Relaxed structures from a DFT study of a C vacancy near the interface of Al2O3 on 4H-SiC(0001)

They can include metastable forms and reference structures, such as a clean host or a free molecule. Learned potentials proposed many of the starting structures, and made any amorphous part.

A periodic cell (Al50C74H4O81Si75, charge -4), relaxed in r2SCAN:
284
Lattice="11.0974 0 0 -0.4268 11.0892 0 0.2194 0.2714 24.2736" pbc="T T T"
C 8.182 0.735 0.147
C 10.338 3.036 0.161
C 7.315 3.691 0.232
C 4.289 4.402 0.158
C 6.489 6.624 0.19
C 0.458 8.167 0.178
C 5.595 9.569 0.246
C 0.039 0.065 0.311
C 5.181 1.456 0.301
C 2.229 2.275 0.344
C 3.47 7.479 0.29
C 8.688 8.862 0.29
C 2.638 10.306 0.261
C 1.308 5.199 0.371
C 9.463 5.937 0.405
Si 6.491 0.211 0.816
Si 8.622 2.466 0.785
Si 5.601 3.211 0.835
Si 4.753 6.152 0.766
Si 6.899 8.359 0.819
Si 3.478 0.925 0.881
Si 0.467 1.806 0.867
Si 7.734 5.41 0.888
Si 1.73 6.972 0.865
Si 0.924 9.867 0.856
Si 9.009 10.633 0.907
Si 2.648 3.998 0.986
Si 10.71 4.684 1.008
Si 9.934 7.646 0.998
Si 3.918 9.165 0.982
C 6.463 0.256 2.745
C 8.607 2.472 2.72
C 5.603 3.227 2.745
C 4.751 6.184 2.711
C 6.908 8.393 2.741
C 3.469 1.003 2.779
C 0.5 1.76 2.768
C 2.629 3.986 2.827
C 10.706 4.634 2.794
C 7.734 5.439 2.772
C 1.756 6.91 2.774
C 3.895 9.142 2.848
C 0.896 9.871 2.778
C 9.017 10.609 2.801
C 9.895 7.635 2.857
Si 1.757 0.51 3.404
Si 9.881 1.264 3.397
Si 6.9 1.992 3.364
Si 3.908 2.733 3.412
Si 9.006 4.2 3.428
Si 6.029 4.957 3.389
Si 3.06 5.719 3.422
Si 8.165 7.165 3.427
Si 5.19 7.904 3.392
Si 2.166 8.627 3.434
Si 10.303 9.364 3.444
Si 7.31 10.122 3.4
Si 4.33 10.869 3.421
Si 0.915 3.476 3.457
Si 0.051 6.318 3.489
C 1.751 0.532 5.309
C 9.887 1.287 5.3
C 6.908 2.024 5.28
C 3.918 2.743 5.312
C 0.935 3.565 5.306
C 9.044 4.295 5.285
C 6.039 4.975 5.298
C 3.122 5.708 5.314
C 8.091 7.211 5.316
C 5.17 7.932 5.306
C 2.14 8.604 5.336
C 10.295 9.346 5.338
C 7.307 10.151 5.304
C 4.319 10.878 5.319
Si 10.895 5.373 5.771
Si 6.463 0.302 5.914
Si 3.464 1.028 5.919
Si 0.49 1.846 5.912
Si 8.632 2.579 5.9
Si 5.625 3.255 5.908
Si 2.624 4 5.912
Si 7.757 5.467 5.91
Si 4.78 6.21 5.936
Si 6.864 8.438 5.937
Si 3.868 9.135 5.931
Si 0.893 9.873 5.938
Si 9.027 10.632 5.923
Si 1.749 6.811 6.024
Si 9.821 7.562 6.012
C 6.461 0.318 7.812
C 3.472 1.055 7.817
C 0.493 1.811 7.814
C 8.596 2.557 7.808
C 5.625 3.282 7.813
C 2.631 4.023 7.827
C 10.752 4.833 7.817
C 7.756 5.507 7.822
C 4.772 6.237 7.843
C 6.879 8.457 7.841
C 3.903 9.19 7.843
C 0.913 9.919 7.836
C 9.017 10.682 7.82
C 1.814 6.982 7.926
C 9.848 7.753 7.9
Si 8.164 0.828 8.426
Si 5.186 1.558 8.422
Si 2.201 2.303 8.435
Si 10.316 3.093 8.379
Si 7.331 3.803 8.45
Si 4.338 4.511 8.443
Si 10.733 11.166 8.432
Si 1.337 5.254 8.472
Si 9.467 6.011 8.469
Si 6.481 6.722 8.472
Si 3.495 7.471 8.496
Si 0.483 8.192 8.48
Si 8.582 8.965 8.477
Si 5.608 9.687 8.471
Si 2.616 10.425 8.456
C 8.134 0.816 10.337
C 5.182 1.575 10.303
C 10.284 3.028 10.299
C 10.734 11.147 10.334
C 2.206 2.305 10.36
C 7.329 3.82 10.39
C 4.339 4.51 10.354
C 1.345 5.229 10.402
C 9.461 6.028 10.361
C 6.481 6.728 10.375
C 3.488 7.473 10.409
C 0.491 8.191 10.391
C 8.57 8.974 10.366
C 5.6 9.693 10.397
C 2.618 10.443 10.371
Si 0.476 1.801 10.892
Si 8.577 2.534 10.888
Si 5.627 3.289 10.933
Si 9.004 10.688 10.926
Si 6.422 0.339 10.984
Si 3.49 1.087 10.951
Si 2.632 4.027 10.955
Si 10.701 4.752 10.957
Si 4.782 6.237 10.977
Si 1.768 6.945 10.987
Si 9.859 7.75 10.994
Si 6.88 8.451 11.032
Si 3.895 9.2 10.987
Si 0.915 9.913 10.974
Si 7.798 5.564 11.061
H 0.492 1.765 12.373
O 10.578 4.666 12.547
H 4.754 6.176 12.473
O 6.215 0.447 12.632
O 3.626 1.178 12.631
O 8.454 2.45 12.562
O 5.601 3.202 12.615
O 2.78 4.035 12.645
O 6.9 8.303 12.636
O 3.787 9.318 12.64
O 0.907 9.735 12.629
O 9.072 10.762 12.569
O 8.002 5.714 12.707
O 1.838 6.9 12.661
O 9.737 7.925 12.659
Al 4.269 10.899 13.513
Al 3.994 2.909 13.566
Al 8.095 7.446 13.606
Al 6.901 2.318 13.714
Al 9.327 4.135 13.664
Al 2.021 8.524 13.693
Al 10.138 9.448 13.738
Al 9.563 1.075 13.769
Al 2.561 5.457 13.934
O 10.309 2.651 14.172
O 10.47 11.142 14.442
O 7.958 1.033 14.625
O 5.064 1.889 14.633
O 7.705 3.763 14.575
O 2.722 10.176 14.613
O 2.908 7.119 14.732
O 8.675 8.913 14.674
O 3.921 4.393 14.75
O 0.469 8.77 14.788
O 2.019 1.713 14.865
O 1.253 4.599 14.948
Al 1.101 11.075 14.862
Al 0.702 2.849 15.066
O 9.726 5.257 15.059
O 5.189 10.433 15.12
O 7.566 6.834 15.277
Al 7.854 5.133 15.727
Al 6.68 11.192 15.815
Al 0.114 5.546 15.954
Al 3.858 9.63 16.073
Al 4.688 1.412 16.283
Al 8.092 8.399 16.3
Al 4.415 4.414 16.444
Al 2.889 7.21 16.493
O 1.009 6.906 16.621
Al 0.391 8.637 16.629
O 0.614 10.68 16.606
O 11.005 2.451 16.657
O 6.201 4.364 16.719
O 4.56 8.052 16.816
O 6.348 1.386 16.878
O 2.331 8.908 16.853
O 7.382 10.054 16.945
O 3.475 11.123 17.017
O 4.023 2.801 17.187
O 3.249 5.575 17.249
O 9.705 8.466 17.156
O 8.767 5.08 17.306
Al 0.264 0.96 17.51
O 0.259 4.777 17.6
Al 6.838 2.929 17.659
Al 9.946 3.622 17.709
O 7.198 7.522 17.816
O 8.508 2.568 17.924
Al 1.946 10.471 17.871
O 1.859 1.119 18.342
Al 1.811 5.275 18.35
Al 8.497 6.446 18.4
Al 5.408 7.824 18.404
O 10.115 0.262 18.491
O 0.613 9.003 18.594
Al 3.23 2.173 18.657
Al 7.171 10.325 18.749
Al 9.964 8.92 18.991
O 5.582 9.591 18.992
O 2.281 3.657 19.115
O 10.421 2.87 19.285
O 6.187 3.377 19.326
Al 9.174 1.493 19.405
O 9.768 7.156 19.397
O 2.611 10.053 19.424
O 7.389 0.852 19.548
O 4.555 1.148 19.543
O 5.477 6.258 19.492
O 1.641 6.486 19.637
O 3.765 7.934 19.618
Al 1.981 8.354 19.731
O 8.349 9.395 19.666
O 8.162 5.381 19.779
Al 4.234 10.398 19.843
Al 0.83 3.165 20.045
Al 6.516 4.976 20.004
Al 5.957 1.988 20.442
Al 4.41 6.89 20.848
O 1.283 1.79 20.95
Al 9.38 6.214 20.934
O 9.655 1.005 21.138
O 0.605 4.468 21.13
O 10.45 9.601 21.087
Al 0.323 0.287 21.539
O 4.368 2.666 21.499
Al 1.462 6.085 21.457
Al 8.579 9.188 21.477
O 3.398 5.595 21.581
O 8.218 7.377 21.642
O 1.746 8.357 21.556
O 4.345 10.258 21.617
O 5.673 7.804 21.739
O 7.224 2.264 21.803
O 6.463 5.052 21.814
O 10.862 6.814 21.777
Al 2.822 1.588 21.859
O 1.807 11.014 21.95
O 9.215 4.646 22.04
O 7.209 10.267 21.996
Al 8.349 0.838 22.389
Al 6.835 6.746 22.521
Al 0.034 8.454 22.472
Al 7.665 3.875 22.562
Al 3.903 4.132 22.583
Al 5.632 9.462 22.568
Al 2.791 9.688 22.614
Al 10.859 4.267 22.713
O 2.607 2.812 23.142
O 11.039 0.445 23.197
O 1.263 5.305 23.203
O 3.716 8.211 23.168
O 9.355 9.047 23.151
H 5.394 1.716 23.478
H 9.709 6.301 23.595

A periodic cell (Al50C74H4O81Si75, charge -3, net moment 1 μB), relaxed in r2SCAN:
284
Lattice="11.0974 0 0 -0.4268 11.0892 0 0.2194 0.2714 24.2736" pbc="T T T"
C 8.174 0.754 0.11
C 10.321 3.028 0.191
C 7.308 3.711 0.218
C 4.272 4.405 0.162
C 6.489 6.626 0.239
C 0.445 8.157 0.222
C 5.587 9.582 0.21
C 0.113 0.055 0.26
C 5.171 1.472 0.302
C 2.232 2.272 0.335
C 3.434 7.461 0.278
C 8.7 8.882 0.261
C 1.289 5.185 0.378
C 9.457 5.941 0.425
C 2.601 10.377 0.408
Si 6.479 0.225 0.809
Si 8.601 2.483 0.784
Si 5.594 3.232 0.829
Si 4.738 6.145 0.776
Si 6.902 8.365 0.81
Si 9.021 10.65 0.822
Si 0.47 1.812 0.871
Si 7.73 5.414 0.915
Si 1.706 6.959 0.893
Si 0.886 9.83 0.937
Si 3.5 1.013 0.99
Si 2.64 4.004 0.979
Si 10.702 4.695 1.047
Si 9.927 7.648 1.02
Si 3.93 9.14 0.955
C 6.468 0.263 2.727
C 8.594 2.477 2.714
C 5.599 3.236 2.744
C 4.737 6.189 2.715
C 6.919 8.403 2.727
C 9.041 10.635 2.731
C 3.477 1.025 2.837
C 0.498 1.758 2.761
C 2.616 3.985 2.828
C 10.703 4.66 2.842
C 7.734 5.438 2.792
C 1.744 6.92 2.785
C 3.898 9.151 2.814
C 0.902 9.878 2.807
C 9.89 7.655 2.865
Si 1.757 0.518 3.426
Si 9.873 1.271 3.387
Si 6.89 1.998 3.363
Si 3.909 2.762 3.437
Si 0.906 3.472 3.45
Si 8.997 4.193 3.428
Si 6.02 4.967 3.394
Si 3.034 5.729 3.432
Si 8.182 7.17 3.437
Si 5.196 7.907 3.383
Si 2.179 8.635 3.444
Si 10.297 9.389 3.447
Si 7.328 10.132 3.372
Si 4.343 10.871 3.425
Si 0.05 6.362 3.601
C 1.763 0.546 5.313
C 9.871 1.287 5.29
C 6.887 2.015 5.275
C 3.904 2.771 5.322
C 0.913 3.49 5.317
C 9.008 4.229 5.303
C 6.021 4.989 5.296
C 3.01 5.747 5.316
C 8.207 7.195 5.317
C 5.196 7.929 5.29
C 2.197 8.679 5.321
C 10.301 9.438 5.319
C 7.32 10.147 5.277
C 4.334 10.89 5.311
Si 10.772 4.906 5.83
Si 6.468 0.29 5.909
Si 3.473 1.039 5.921
Si 0.48 1.788 5.925
Si 8.596 2.526 5.914
Si 5.617 3.264 5.914
Si 2.602 4.021 5.924
Si 7.755 5.481 5.916
Si 4.723 6.22 5.925
Si 6.919 8.414 5.921
Si 3.897 9.15 5.925
Si 0.913 9.899 5.928
Si 9.024 10.643 5.918
Si 1.543 6.964 5.962
Si 10.068 7.621 5.958
C 6.457 0.296 7.803
C 3.471 1.044 7.811
C 0.485 1.78 7.817
C 8.581 2.523 7.813
C 5.619 3.27 7.811
C 2.618 4.007 7.824
C 10.729 4.757 7.809
C 7.748 5.488 7.813
C 4.755 6.223 7.825
C 6.883 8.438 7.819
C 3.901 9.174 7.83
C 0.915 9.904 7.825
C 9.013 10.662 7.812
C 1.776 6.961 7.883
C 9.868 7.722 7.863
Si 8.154 0.795 8.432
Si 5.185 1.542 8.419
Si 2.195 2.283 8.435
Si 10.297 3.032 8.407
Si 4.328 4.498 8.436
Si 9.46 5.995 8.441
Si 8.59 8.931 8.447
Si 2.616 10.409 8.447
Si 10.73 11.136 8.431
Si 7.323 3.783 8.45
Si 1.327 5.239 8.451
Si 6.47 6.708 8.454
Si 3.467 7.448 8.461
Si 0.481 8.174 8.471
Si 5.606 9.662 8.459
C 8.126 0.79 10.337
C 5.18 1.556 10.297
C 10.276 2.997 10.311
C 4.331 4.492 10.343
C 9.462 6.005 10.332
C 8.573 8.95 10.339
C 10.731 11.125 10.326
C 2.201 2.285 10.355
C 7.324 3.8 10.383
C 1.333 5.211 10.378
C 6.474 6.708 10.355
C 3.473 7.451 10.378
C 0.491 8.176 10.379
C 5.593 9.666 10.38
C 2.615 10.426 10.36
Si 3.489 1.067 10.946
Si 0.474 1.773 10.895
Si 8.565 2.51 10.891
Si 5.62 3.271 10.929
Si 2.624 4.009 10.944
Si 10.695 4.733 10.948
Si 9.001 10.664 10.914
Si 6.413 0.309 10.978
Si 7.796 5.546 11.041
Si 4.772 6.222 10.956
Si 1.761 6.926 10.972
Si 9.862 7.73 10.969
Si 6.879 8.43 11.008
Si 3.885 9.172 10.967
Si 0.912 9.894 10.96
H 0.498 1.735 12.374
O 10.582 4.663 12.537
H 4.741 6.173 12.452
O 6.195 0.397 12.619
O 3.624 1.154 12.625
O 8.444 2.44 12.561
O 5.592 3.187 12.61
O 2.768 4.02 12.633
O 1.842 6.879 12.648
O 9.748 7.907 12.633
O 6.908 8.29 12.612
O 3.763 9.277 12.623
O 0.896 9.719 12.615
O 9.078 10.749 12.555
O 8.013 5.702 12.684
Al 4.26 10.857 13.492
Al 3.972 2.884 13.566
Al 8.118 7.442 13.568
Al 6.897 2.339 13.724
Al 9.334 4.135 13.659
Al 2.022 8.514 13.678
Al 10.167 9.455 13.698
Al 9.562 1.072 13.752
Al 2.556 5.45 13.917
O 10.31 2.649 14.164
O 10.486 11.151 14.416
O 7.954 1.031 14.605
O 5.075 1.898 14.635
O 7.717 3.769 14.576
O 8.701 8.923 14.629
O 2.721 10.172 14.596
O 3.91 4.391 14.738
O 2.899 7.11 14.733
O 2.046 1.729 14.833
O 0.473 8.775 14.775
Al 1.111 11.092 14.845
O 1.254 4.596 14.943
Al 0.711 2.844 15.049
O 9.736 5.253 15.059
O 5.189 10.391 15.095
O 7.599 6.843 15.241
Al 7.875 5.146 15.721
Al 6.658 11.19 15.776
Al 0.124 5.541 15.953
Al 3.851 9.621 16.056
Al 8.134 8.407 16.235
Al 4.688 1.445 16.287
Al 4.408 4.422 16.428
Al 2.846 7.191 16.492
O 11.028 2.427 16.646
O 0.977 6.924 16.617
Al 0.383 8.656 16.61
O 0.621 10.706 16.595
O 6.205 4.4 16.679
O 2.323 8.908 16.832
O 6.361 1.403 16.852
O 4.535 8.01 16.851
O 7.356 10.032 16.897
O 3.492 11.129 16.987
O 9.704 8.498 17.146
O 4.019 2.825 17.195
O 8.805 5.072 17.317
O 3.224 5.56 17.267
Al 0.284 0.961 17.546
Al 6.868 2.966 17.618
O 0.287 4.767 17.604
Al 9.995 3.603 17.695
O 7.267 7.471 17.73
Al 1.965 10.484 17.839
O 8.542 2.56 17.876
Al 5.603 7.806 18.266
O 1.889 1.129 18.352
Al 1.82 5.226 18.402
Al 8.602 6.479 18.376
O 0.591 9.083 18.601
O 9.724 11.285 18.556
Al 3.268 2.187 18.701
Al 7.102 10.318 18.684
O 5.52 9.52 18.919
Al 9.911 9.063 18.984
O 10.473 2.774 19.248
O 2.271 3.614 19.191
Al 9.112 1.492 19.329
O 6.29 3.508 19.252
O 2.724 10.018 19.324
O 9.82 7.231 19.406
O 7.412 0.821 19.469
O 4.649 1.26 19.49
O 5.341 6.471 19.555
O 8.188 9.304 19.59
O 1.668 6.491 19.665
O 8.113 5.54 19.786
Al 1.81 8.447 19.82
Al 4.303 10.546 19.758
Al 6.45 5.122 19.99
Al 0.873 2.941 20.096
Al 5.878 2.235 20.465
O 3.407 8.162 20.589
O 1.139 1.429 20.936
Al 9.425 6.282 20.929
O 10.189 9.685 20.911
Al 4.409 6.925 21.136
O 9.494 1.142 21.184
O 0.618 4.277 21.168
Al 10.98 0.262 21.419
O 4.729 3.153 21.392
Al 1.494 5.861 21.439
Al 8.505 9.188 21.398
O 1.366 9.029 21.519
O 4.533 10.304 21.49
O 3.341 5.563 21.65
O 11.001 6.845 21.75
O 8.314 7.423 21.733
O 7.221 2.358 21.775
O 6.515 5.215 21.81
O 5.764 7.883 21.867
O 9.232 4.704 22.027
O 7.254 10.339 21.973
Al 3.028 9.333 22.061
Al 2.328 1.075 22.298
Al 8.179 0.943 22.375
Al 7.637 3.965 22.531
Al 5.749 9.579 22.527
Al 3.91 4.081 22.57
Al 6.919 6.802 22.593
Al 0.014 8.487 22.56
Al 10.823 4.218 22.737
O 0.601 0.44 23.055
O 2.663 2.684 23.096
O 3.557 8.007 23.112
O 9.413 9.204 23.107
O 1.218 5.234 23.222
O 2.728 10.783 23.176
H 5.301 1.734 23.481
H 9.717 6.283 23.613

A periodic cell (Al50C74H4O81Si75, charge -1, net moment 1 μB), relaxed in r2SCAN:
284
Lattice="11.0974 0 0 -0.4268 11.0892 0 0.2194 0.2714 24.2736" pbc="T T T"
C 8.192 0.782 0.126
C 10.335 3.073 0.23
C 7.324 3.732 0.216
C 4.291 4.424 0.172
C 6.503 6.643 0.216
C 3.458 7.502 0.23
C 0.454 8.195 0.2
C 5.609 9.616 0.172
C 0.068 0.084 0.295
C 5.184 1.502 0.313
C 8.703 8.894 0.276
C 2.598 10.463 0.275
C 2.219 2.325 0.377
C 1.305 5.227 0.367
C 9.474 5.969 0.433
Si 6.499 0.252 0.806
Si 8.618 2.509 0.801
Si 5.616 3.256 0.845
Si 4.758 6.178 0.756
Si 1.738 7.009 0.829
Si 6.914 8.384 0.796
Si 0.463 1.834 0.897
Si 7.746 5.437 0.908
Si 3.943 9.194 0.882
Si 0.881 9.887 0.882
Si 9.015 10.666 0.869
Si 3.498 1.061 0.979
Si 2.643 4.045 1.001
Si 9.948 7.673 1.024
Si 10.721 4.743 1.073
C 6.483 0.285 2.723
C 8.608 2.509 2.729
C 5.605 3.257 2.749
C 4.76 6.215 2.691
C 1.826 6.98 2.692
C 6.934 8.419 2.715
C 3.475 1.05 2.822
C 0.494 1.802 2.789
C 2.618 4.02 2.841
C 7.744 5.457 2.789
C 3.919 9.204 2.751
C 0.921 9.919 2.767
C 9.039 10.647 2.766
C 10.733 4.748 2.9
C 9.93 7.671 2.887
Si 1.753 0.553 3.421
Si 9.872 1.286 3.404
Si 6.896 2.017 3.369
Si 3.907 2.786 3.434
Si 9.006 4.226 3.442
Si 6.026 4.986 3.386
Si 3.065 5.761 3.391
Si 8.195 7.179 3.43
Si 5.204 7.937 3.352
Si 2.216 8.698 3.378
Si 10.316 9.407 3.446
Si 7.329 10.144 3.382
Si 4.354 10.906 3.407
Si 0.901 3.522 3.479
Si 0.212 6.479 3.541
C 1.731 0.572 5.309
C 9.856 1.269 5.304
C 6.854 2.008 5.278
C 3.864 2.784 5.316
C 8.924 4.192 5.318
C 5.978 4.988 5.285
C 2.997 5.764 5.282
C 8.161 7.174 5.312
C 5.177 7.942 5.263
C 2.212 8.738 5.264
C 10.306 9.352 5.324
C 7.306 10.141 5.283
C 4.32 10.908 5.294
C 0.846 3.581 5.351
Si 1.618 7.029 5.788
Si 6.448 0.287 5.913
Si 3.449 1.048 5.92
Si 0.447 1.817 5.941
Si 8.551 2.486 5.932
Si 5.583 3.26 5.916
Si 2.572 4.043 5.929
Si 7.687 5.465 5.925
Si 4.707 6.233 5.912
Si 6.889 8.417 5.92
Si 3.898 9.179 5.907
Si 0.896 9.909 5.922
Si 9.018 10.606 5.925
Si 10.554 4.864 5.974
Si 9.944 7.499 6.005
C 6.428 0.283 7.803
C 3.446 1.041 7.807
C 0.459 1.773 7.826
C 8.55 2.502 7.826
C 5.589 3.262 7.807
C 2.59 4.005 7.818
C 7.709 5.476 7.816
C 4.722 6.219 7.806
C 1.706 6.941 7.768
C 6.854 8.425 7.814
C 3.87 9.168 7.807
C 0.894 9.896 7.813
C 8.992 10.642 7.813
C 10.674 4.718 7.869
C 9.832 7.693 7.87
Si 8.124 0.774 8.442
Si 5.158 1.531 8.422
Si 2.171 2.277 8.44
Si 10.261 2.992 8.45
Si 4.301 4.493 8.432
Si 1.294 5.227 8.44
Si 3.418 7.437 8.413
Si 0.45 8.163 8.446
Si 2.591 10.406 8.443
Si 10.708 11.123 8.432
Si 7.291 3.767 8.458
Si 9.411 5.975 8.481
Si 6.434 6.7 8.458
Si 8.557 8.919 8.454
Si 5.575 9.648 8.457
C 8.098 0.772 10.343
C 5.158 1.545 10.299
C 10.248 2.974 10.34
C 4.307 4.482 10.333
C 3.425 7.437 10.332
C 8.545 8.934 10.338
C 10.708 11.11 10.322
C 2.179 2.276 10.358
C 7.302 3.788 10.38
C 1.306 5.204 10.36
C 9.427 5.991 10.35
C 6.442 6.695 10.355
C 0.464 8.159 10.355
C 5.562 9.644 10.37
C 2.59 10.42 10.355
Si 0.457 1.753 10.909
Si 8.532 2.493 10.905
Si 5.6 3.262 10.921
Si 2.602 4.001 10.942
Si 4.731 6.217 10.937
Si 3.85 9.154 10.948
Si 8.977 10.65 10.915
Si 6.383 0.285 10.98
Si 3.469 1.061 10.956
Si 10.672 4.72 10.952
Si 1.729 6.914 10.962
Si 9.836 7.718 10.97
Si 6.85 8.415 11.011
Si 0.888 9.879 10.951
Si 7.762 5.531 11.053
H 0.501 1.695 12.385
H 4.681 6.194 12.431
O 10.585 4.67 12.541
O 6.159 0.333 12.614
O 3.616 1.15 12.639
O 8.41 2.438 12.571
O 5.591 3.193 12.599
O 2.757 4.015 12.63
O 1.822 6.869 12.634
O 9.732 7.899 12.631
O 6.888 8.275 12.614
O 3.722 9.241 12.61
O 0.872 9.696 12.604
O 9.062 10.739 12.553
O 7.99 5.686 12.693
Al 4.23 10.82 13.473
Al 3.996 2.903 13.558
Al 8.104 7.432 13.568
Al 9.549 1.063 13.749
Al 9.337 4.134 13.659
Al 2.009 8.495 13.663
Al 10.152 9.45 13.691
Al 6.89 2.371 13.758
Al 2.542 5.437 13.915
O 10.305 2.639 14.138
O 10.465 11.139 14.42
O 7.947 1.035 14.611
O 5.127 1.959 14.641
O 7.725 3.776 14.604
O 8.687 8.919 14.626
O 2.714 10.155 14.603
O 3.923 4.404 14.726
O 2.873 7.099 14.727
O 0.469 8.783 14.777
O 2.022 1.694 14.873
Al 1.084 11.063 14.862
Al 0.694 2.819 15.044
O 1.257 4.567 14.957
O 9.751 5.25 15.055
O 5.15 10.46 15.136
O 7.609 6.832 15.251
Al 7.929 5.146 15.735
Al 6.678 11.184 15.783
Al 0.131 5.508 15.975
Al 3.822 9.623 16.068
Al 4.733 1.392 16.25
Al 8.141 8.394 16.23
Al 4.433 4.409 16.411
Al 2.837 7.174 16.485
O 10.953 2.409 16.63
O 0.969 6.906 16.625
Al 0.37 8.634 16.602
O 0.586 10.689 16.616
O 6.223 4.396 16.761
O 4.53 8.008 16.828
O 6.392 1.391 16.896
O 2.313 8.895 16.858
O 7.365 10.023 16.905
O 3.47 11.131 17.027
O 4.044 2.791 17.135
O 9.701 8.473 17.155
O 8.876 5.072 17.322
O 3.246 5.546 17.264
Al 0.229 0.959 17.552
O 0.338 4.722 17.636
Al 6.843 2.957 17.694
Al 10.031 3.583 17.75
O 7.287 7.454 17.727
Al 1.918 10.461 17.858
O 8.524 2.632 18.083
Al 5.62 7.78 18.218
O 1.84 1.123 18.366
Al 1.874 5.183 18.413
Al 8.638 6.482 18.368
O 9.655 11.238 18.535
Al 3.278 2.131 18.582
O 0.585 9.073 18.617
Al 7.127 10.314 18.691
O 5.543 9.49 18.883
Al 9.905 9.075 18.984
O 10.627 2.632 19.23
O 2.376 3.573 19.203
Al 9.148 1.471 19.398
O 6.163 3.464 19.361
O 9.831 7.236 19.419
O 2.679 10.04 19.368
O 4.604 1.2 19.47
O 5.359 6.46 19.525
O 7.371 0.816 19.551
O 8.195 9.301 19.618
O 1.698 6.448 19.683
Al 4.308 10.478 19.669
O 8.135 5.51 19.77
Al 1.792 8.424 19.827
Al 6.473 5.12 19.954
Al 1.008 2.846 20.11
Al 5.923 2.051 20.459
O 3.418 8.158 20.556
Al 9.447 6.28 20.926
O 10.222 9.712 20.943
O 1.521 1.374 21.031
Al 4.432 6.918 21.087
O 9.623 1.171 21.196
O 0.676 4.186 21.183
Al 1.509 5.813 21.431
Al 8.538 9.188 21.419
O 4.54 10.345 21.43
Al 11.158 0.273 21.491
O 1.385 9.056 21.521
O 4.427 2.564 21.599
O 3.427 5.484 21.604
O 11.031 6.841 21.733
O 8.309 7.397 21.713
O 7.213 2.34 21.792
O 6.458 5.148 21.788
O 5.775 7.892 21.829
O 9.259 4.689 22.017
Al 3.044 9.351 22.018
O 7.293 10.366 21.966
Al 2.984 1.45 22.124
Al 8.276 0.948 22.392
Al 7.668 3.956 22.529
Al 0.012 8.511 22.545
Al 5.776 9.602 22.484
Al 3.944 4.072 22.62
Al 6.909 6.789 22.569
Al 10.852 4.201 22.747
O 2.758 10.964 23.015
O 0.393 0.376 23.141
O 3.589 8.048 23.066
O 9.392 9.141 23.127
O 2.605 2.825 23.171
O 1.238 5.251 23.213
H 5.378 1.765 23.492
H 9.749 6.3 23.62
